| compound | space group | case | method | result |
|---|---|---|---|---|
| NaMgAs | P4/nmm | holes | HSE06 with spin–orbit coupling | S at carrier concentration 1e+18 cm⁻³ and T = 600 K 674 uV/K; S at carrier concentration 1e+19 cm⁻³ and T = 600 K 477 uV/K; S at carrier concentration 1e+20 cm⁻³ and T = 600 K 286 uV/K; S at carrier concentration 1e+21 cm⁻³ and T = 600 K 118 uV/K |
| monoclinic Gd2WO6 | #13 | at 300 K | r²SCAN | lattice thermal conductivity along the a axis within a single 100 nm grain 2.6 W m⁻¹ K⁻¹; grain-interior phonon thermal conductivity parallel to b at 100 nm grain size 3.3 W m⁻¹ K⁻¹; lattice thermal conductivity along the c axis within a single 100 nm grain 2.7 W m⁻¹ K⁻¹ |